First-principles data

Compound & Symmetry & Functional & Remark & Energy relative to the Pmn21 ordering [meV/atom] \\
\hline
PdPtB & P2/m & vdW-DF-cx & doubtful: it includes the strain energy of another functional's geometry & -10.48 \\